Task: estimate the DFT-r2SCAN result for a BiAlO4(010) slab (#65) (top layer O, then BiAlO2).
Answer: surface energy 0.86 J m⁻²

Q: What does DFT-r2SCAN give for the (101) surface of TmRuB2 (Pnma) (ending in TmRu over Tm)?
A: The mean in-plane tensile surface stress is 2.1 N/m.

Q: What does DFT-r2SCAN give for a TiNbC(0001) slab (#156) (top layer Nb, then C)?
A: The work function is 4.59 eV.

Task: estimate the DFT-r2SCAN result for a BaRh2P2(101) slab (#139) (top layer P, then Rh).
Answer: mean in-plane tensile surface stress 0.5 N/m

Task: estimate the r2SCAN+U result for a schafarzikite-type NiSb2O4(210) slab (top layer 2 O (out of Ni2Sb2O4), then Sb (out of SbO2), Sb (out of SbO2), O, O (out of SbO2), Ni2SbO2 (out of Ni2Sb2O4) and SbO2, from the bulk band edges).
Answer: ionization energy 6.61 eV

Task: estimate the r2SCAN+rVV10 result for C16H22N2O20P4Zn3 (P-1).
Answer: exfoliation energy normalised by in-plane area 23.5 meV/Å^2, energy per atom required to isolate a layer from the bulk 32 meV/atom, monolayer ionization potential 5.93 eV and single-layer electron affinity 2.83 eV

Task: estimate the DFT-HSE06 result for interstitial Cd in Cd2ZnTe3 (Cc) (remark: further charges may be stable).
Answer: double donor level (2+/+) above E_v 1.46 eV, double donor level (2+/+) below E_c 0.30 eV, donor level (+/0) above E_v 1.53 eV and donor level (+/0) below E_c 0.24 eV

Q: What does DFT-HSE06 give for a Bi-on-Al antisite defect in Al2BiSb (I-42d)?
A: The double donor level (2+/+) above E_v is 0.16 eV, the double donor level (2+/+) below E_c is 1.10 eV, the donor level (+/0) above E_v is 0.55 eV and the donor level (+/0) below E_c is 0.72 eV.